Computed values

diffusion Monte Carlo on cohesion (with LDA's fixed nodes, against r²SCAN+rVV10) run on cubic K₂NaScCl₆ (potassium sodium scandium chloride) [Fm-3m, #225] finished: correction by diffusion Monte Carlo to the cohesive energy = -0.05 eV per atom